Computed values

Within optB86b-vdW on r2SCAN geometries, Ga impurity in molybdenum monocarbide (P-6m2) (element-rich limits at μ_i = μ_i(pure element) or where a vacancy formation energy reaches zero, other compounds neglected) (remark: the same calculation in r2SCAN missed its lab check; this route is in doubt) is found to have an equilibrium activation energy of diffusion by Mo vacancies, from its most stable site (Mo-rich) of 8.40 eV and an equilibrium activation energy of diffusion by Mo vacancies, from its most stable site (C-rich) of 7.95 eV.
The etch reaction SrF2(s) + 2 CF3COOH(g) → Sr(CF3COO)2(g) + 2 HF(g) of bulk SrF2 (Fm-3m) was studied in r2SCAN+rVV10, where its overall reaction energy per atom removed equals 3.52 eV.
Al0.75Sc0.25N:Hf with compensating cation vacancies, layered hexagonal with the layers fixed flat, cation-site fractions 6.25% Hf and 2.08% vacant (on a wurtzite-phase (0001) template at -1% epitaxial strain, single quasirandom Al32Sc12Hf3N48 supercell) was studied in r²SCAN (remark: not checked against measurements), where its lattice constant a equals 3.244 Å and its lattice constant c equals 4.571 Å.
tetragonal (P42/nmc) HfO2 with Ca on 6.25% of the cation sites and Nb on 12.5% of the cation sites (stress-free, one quasi-random Hf26Nb4Ca2O64 cell) was studied in HSE (remark: not checked against measurements; the tetragonal cell is distorted, and is tetragonal only on average), where its calculated band gap (counting any defect levels) equals 4.87 eV.